Computed values

[r²SCAN+D3(BJ)] Nb3ZrCN3 (P3m1, trigonal), V_C^× defect, 32-atom cell: electronic density of states near the Fermi level (within about 0.4 eV) = 0.358 states/eV per atom
[rev-vdW-DF2] Ga2WHf2 (P4/mbm, tetragonal), W_Hf^× defect, 30-atom cell: electronic density of states near the Fermi level (within about 0.4 eV) = 0.506 states/eV per atom
[r²SCAN+SOC] Ga2AuSe4 (P-42m, tetragonal): electronic density of states near the Fermi level (within about 0.4 eV) = 0.447 states/eV per atom
[r²SCAN+SOC] TaIr (No. 51), bismuth on the iridium site (site 2 of 2), 1 in 12: electronic density of states near the Fermi level (within about 0.4 eV) = 0.700 states/eV per atom
[r2SCAN meta-GGA] CaLaAl2Si2 (P-3m1), Hf substituting for Ca, 1 in 4: electronic density of states near the Fermi level (within about 0.4 eV) = 0.341 states/eV per atom
[MS-PBEl] Al8Mo3 (C2/m, monoclinic): electronic density of states near the Fermi level (within about 0.4 eV) = 0.170 states/eV per atom
[DFT (PBEsol)] TiIr2Cu (P4/mmm): electronic density of states near the Fermi level (within about 0.4 eV) = 0.717 states/eV per atom
[DFT-LDA] rhombohedral CuLaO3, S_O defect, 1 in 24: electronic density of states near the Fermi level (within about 0.4 eV) = 0.270 states/eV per atom
[r2SCAN meta-GGA] CoFeMn2 (I4/mmm, tetragonal), Zn_Mn defect, 1 in 16: electronic density of states near the Fermi level (within about 0.4 eV) = 1.255 states/eV per atom, spin polarization near the Fermi level = 2.27 %, net spin magnetic moment per cell = 72.33 μ_B, highest spin magnetic moment among all atomic sites = 2.879 μ_B
[r²SCAN-L] MgCu2 (P63/mmc): electronic density of states near the Fermi level (within about 0.4 eV) = 0.374 states/eV per atom
[r²SCAN+D3(BJ)-ATM] InCuAg4 (Cm, monoclinic): electronic density of states near the Fermi level (within about 0.4 eV) = 0.271 states/eV per atom
[r2SCAN meta-GGA] Mg4RhPd2Ag (R-3m), neutral Rh vacancy, 32-atom cell: electronic density of states near the Fermi level (within about 0.4 eV) = 0.382 states/eV per atom
[r2SCAN meta-GGA] AlY6Sb2 (P-62m, hexagonal), V_Y^× defect (11-fold site), 27-atom cell: electronic density of states near the Fermi level (within about 0.4 eV) = 1.145 states/eV per atom
[HSE06+D3(BJ)] 4Hc-TaSe2 (P63mc, hexagonal), Sn_Se defect (site 1 of 4), 1 in 24: electronic density of states near the Fermi level (within about 0.4 eV) = 0.452 states/eV per atom
[r2SCAN meta-GGA] MgZnFe2Pd12 (I4/mmm): electronic density of states near the Fermi level (within about 0.4 eV) = 0.724 states/eV per atom, spin polarization near the Fermi level = -20.15 %, highest spin magnetic moment among all atomic sites = 3.467 μ_B
[HSE06 hybrid DFT] CoNi3Cu2Al6 (Amm2), neutral Cu-on-Ni antisite (site 1 of 3), 24-atom cell: electronic density of states near the Fermi level (within about 0.4 eV) = 0.225 states/eV per atom, spin polarization near the Fermi level = -6.88 %
[DFT (PBEsol)] In3Y10Te3 (P-62m, hexagonal), V_In^× defect, 32-atom cell: electronic density of states near the Fermi level (within about 0.4 eV) = 0.891 states/eV per atom
[mTASK] SnAg2La5 (I4/mcm, tetragonal), Lu_La defect (12-fold site), 1 in 20: electronic density of states near the Fermi level (within about 0.4 eV) = 0.864 states/eV per atom
[r2SCAN meta-GGA] Sc4Pd4SnPb (P4/m): electronic density of states near the Fermi level (within about 0.4 eV) = 0.484 states/eV per atom, mixing enthalpy with respect to P4/mbm Sc2Pd2Sn and P4/mbm Sc2Pd2Pb = -0.514 meV atom⁻¹
[r²SCAN-L] Al3CuAu2Hf3 (P31m, trigonal), Au_Al^× defect, 27-atom cell: electronic density of states near the Fermi level (within about 0.4 eV) = 0.388 states/eV per atom
[mBEEF] Ti2Si3 (P63/mmc, hexagonal), Mn_Ti defect, 1 in 16: electronic density of states near the Fermi level (within about 0.4 eV) = 0.486 states/eV per atom, spin polarization near the Fermi level = 2.16 %, net spin magnetic moment per cell = 3.279 μ_B, highest spin magnetic moment among all atomic sites = 3.287 μ_B
[r2SCAN meta-GGA] CaMgRu2O6 (P312) (remark: not the ground state): electronic density of states near the Fermi level (within about 0.4 eV) = 0.399 states/eV per atom, spin polarization near the Fermi level = -16.29 %, highest spin magnetic moment among all atomic sites = 0.959 μ_B
[MS1] Ni7Ru (Fm-3m, cubic), Pt_Ru defect, 1 in 4: electronic density of states near the Fermi level (within about 0.4 eV) = 1.071 states/eV per atom, spin polarization near the Fermi level = -53.74 %, net spin magnetic moment per cell = 26.63 μ_B, highest spin magnetic moment among all atomic sites = 1.196 μ_B
[DFT (PBEsol)] Ir6FeMo (P4/mmm, tetragonal), Nb_Mo defect, 1 in 4 (remark: not the ground state): electronic density of states near the Fermi level (within about 0.4 eV) = 0.843 states/eV per atom, spin polarization near the Fermi level = 3.11 %, net spin magnetic moment per cell = 13.26 μ_B, highest spin magnetic moment among all atomic sites = 2.808 μ_B